Simulation summary

According to hybrid DFT (HSE06), ScZn2Ga2 (I4/mmm) has a density of states within about 0.2 eV of the Fermi level of 0.178 states/eV per atom.